Calculated properties

crystal  case  theory  remark  result
diamond cubic silicon  As-C pair (As_Si–C_i), in its lowest form at each charge  HSE06  -  P_min (q = 0), lowest principal value of the elastic dipole tensor Pij (P > 0 for expansion) -4.0 eV; second-largest principal component of the elastic dipole tensor for charge state 0 (positive if the defect expands the lattice) 4.1 eV; highest principal component of the elastic dipole tensor, P_max (charge state 0, positive for expansion of the host) 15.4 eV
amorphous InGaZnO4  Ga atom (bonded to 5 O; 2.67 Å from the defect) at interstitial H (charge -1; as H on metal; nearest metals In at 2.1 Å, In at 2.1 Å, Zn at 2.7 Å, Ga at 2.7 Å and In at 2.7 Å)  LAK on r2SCAN geometries  such values missed their lab check; a learned potential made the glass; usually not the lowest form at this charge  ⁷¹Ga C_Q 21.5 MHz